a parallel bilayer of GaSe-type AlSe in AbbA AbbA stacking (sites lettered from the bottom, anions in capitals) was studied in optB86b-vdW (remark: not checked against measurements; sensitive to the choice of valence shells), where its energy referenced to the AbbA BccB configuration equals 65.60 meV per unit cell and its interlayer separation measured between the facing planes of atoms equals 3.860 angstrom.

Within optB86b-vdW, a parallel GaSe bilayer at 50% of the interlayer displacement from AbbA BccB to AbbA CaaC stacking (at +2% biaxial strain, sites lettered from the bottom, anions in capitals) (remark: not checked against measurements; sensitive to the choice of valence shells) is found to have an energy referenced to the AbbA BccB configuration of 16.64 meV per unit cell and an interlayer separation measured between the facing planes of atoms of 3.291 angstrom.